First-principles data

crystal & symmetry & theory & m_e* [m_e] \\
\hline
Sc₂TaNbO₈ & P2, #3 & GGA-PBEsol & 1.96 \\